Simulation summary

Crystal & Symmetry & Case & measured & Theory & Remark & Result \\
\hline
MgAu4In & Cmmm & - & - & DFT (r2SCAN) & - & cell volume per atom 18.3 Å³/atom \\
YAP (yttrium orthoaluminate) & - & - & - & a photodiode's simulation (drift-diffusion, with HSE06's gap and AMSET on r2SCAN's bands) & for evenly absorbed light, since the calculation absorbs none & photodiode f$_{3dB}$ 4.33 GHz; saturation photocurrent density 3112.6 A/cm² \\
Sr$_{2}$CuSe$_{3}$O$_{9}$ & P-1 & - & - & r2SCAN+U & - & largest local moment 0.68 μ_B; μ_0M_s 0.00 T; E(lowest non-FM order) − E(FM) -5 meV per magnetic atom \\
TaHf$_{4}$ScGe$_{4}$ & Pm & - & - & DFT (r2SCAN) & - & highest Γ-point phonon frequency without LO–TO splitting 281 cm-1; minimum optical vibrational frequency 93 cm-1; in-phase vibration frequency of Sc and its periodic replicas 231 cm-1 \\
Sm3TiSb5 & P63/mcm & - & - & DFT (r2SCAN) & 4f levels left out & calculated E$_{g}$ 0.00 eV \\
Li$_{2}$RbBO$_{3}$ & Pnma & - & - & r2SCAN+rVV10 & - & modulus of rigidity (G) 28 GPa; Young's modulus of elasticity 72 GPa \\
Al$_{2}$InN$_{3}$ & Cmc2$_{1}$ & - & - & DFT-PBEsol & - & cell volume per atom 11.9 Å³/atom \\
Al$_{3}$CaLiN$_{4}$ & I4$_{1}$/a & - & - & hybrid DFT (HSE06) & - & net magnetization 0.00 μB per atom \\
Au$_{2}$BaGeSe$_{4}$ & I222 & - & - & hybrid DFT (HSE06) & - & ΔE$_{f}$ -0.80 eV/atom \\
CaNbO3 & Pnma & - & - & DFT (r2SCAN) & - & mass per unit volume 4.92 g/cm^3; formation energy ΔE$_{cp}$ relative to the most competing phases 62 meV atom⁻¹; cohesive energy per atom 6.47 eV/atom; density of states at the Fermi level 0.33 per eV per atom \\
ZnCdSeS & R3m & - & - & AMSET without the carriers' screening of phonons (r2SCAN's bands fitted to HSE06's, with spin-orbit coupling) & - & polar optical phonon (POP) fraction of intrinsic hole scattering at 600 K 95 %; ratio of the maximum p-type power factor along the best axis to the worst-axis power factor at the same carrier concentration (AMSET, 600 K) 1.2; AMSET best-axis power factor S²σ at optimal hole doping at 600 K 11.7 μW/(cm K²); AMSET-predicted p-type electrical conductivity at a carrier density of 10¹⁹ cm⁻³ and T = 600 K 15 S/cm; AMSET-calculated mobility at 600 K for a hole concentration of 10¹⁹ cm⁻³ 10 cm²/(V s) \\
Ga$_{2}$BaAs$_{2}$ & P2$_{1}$/c & - & - & HSE06, on the structure from r2SCAN+rVV10, of the electrons alone, at long wavelengths & - & HSE06 birefringence 0.430; HSE06 refractive index 3.337 \\
AlTiGe & I4$_{1}$/amd & - & - & DFT (r2SCAN) & - & cell volume per atom 15.7 Å³/atom \\
SrAgAs & P63/mmc & - & - & DFT (r2SCAN) & - & mass per unit volume 6.01 g/cm^3; formation energy ΔE$_{cp}$ relative to the most competing phases -62 meV atom⁻¹; cohesive energy per atom 3.43 eV/atom \\
AlNaTe$_{2}$ (1 1 0) surface & I4/mcm & - & - & DFT (r2SCAN) & - & surface formation energy 0.14 J/m^2 \\
Be$_{2}$MgTe$_{3}$ & Cc & temperature: 300 & - & Boltzmann equation in r2SCAN+rVV10 & - & mean phonon thermal conductivity κ$_{ph}$ at room temperature calculated using r2SCAN with van der Waals corrections 15.4 W m-1 K-1; smallest principal value of the lattice thermal conductivity tensor at room temperature from the Boltzmann transport equation with r²SCAN 14.81 W m-1 K-1; ratio of largest to smallest principal lattice thermal conductivity at room temperature from the phonon Boltzmann equation at the r²SCAN level 1.08; mean phonon Γ/ω at room temperature (r2SCAN BTE) 0.53 %; relative coherence contribution to the lattice thermal conductivity at room temperature (BTE, r2SCAN) 0.80 % \\
CoLiSbO$_{4}$ & Imma & - & - & DFT (r2SCAN) & - & cell volume per atom 11.4 Å³/atom \\
Sr$_{2}$Ge$_{3}$O$_{8}$ & P6$_{3}$mc & - & - & DFT (r2SCAN) & - & bulk modulus 122 GPa \\
Ni$_{4}$CoLa (0 1 0) surface & Cmmm & - & - & DFT (r2SCAN) & - & surface formation energy 1.86 J/m^2 \\
Er$_{2}$SrO$_{4}$ & Pnma & - & - & hybrid DFT (HSE06) & 4f levels left out & calculated E$_{g}$ 5.33 eV \\
GaFe$_{2}$LaCa$_{2}$O$_{8}$ & Pm & - & - & DFT (r2SCAN) & without scattering by spins & κ$_{L}$ along a at room temperature (BTE, r2SCAN) 3.42 W m-1 K-1; b-axis lattice thermal conductivity at room temperature from the Boltzmann transport equation with r2SCAN 2.42 W m-1 K-1; c-axis lattice thermal conductivity at room temperature from the Boltzmann transport equation with r2SCAN 3.58 W m-1 K-1; average lattice thermal conductivity κ$_{L}$ at room temperature without isotope scattering (Boltzmann transport equation, r2SCAN) 3.15 W m-1 K-1; lattice thermal conductivity along the most conductive direction at room temperature (BTE, r2SCAN) 3.59 W m-1 K-1 \\
FeIr3 & Pm-3m & - & - & phonons alone in PBEsol, with the spins held in order, at 300 K & - & electron MFP for e-ph scattering ℓ$_{e}$-ph(300 K) 3.8 nm; electron-phonon resistivity ρ$_{e}$-ph at room temperature 20.17 uOhm cm \\
YPO4 & P21/c & - & YPO4 (xenotime, I41/amd): density 4.27 g/cm³ & DFT (r2SCAN) & - & mass per unit volume 4.49 g/cm^3; formation energy ΔE$_{cp}$ relative to the most competing phases 37 meV atom⁻¹; cohesive energy per atom 6.39 eV/atom \\
NdNaBr4 & P-1 & (010) face & - & DFT (r2SCAN) & - & surface formation energy 0.15 J/m^2 \\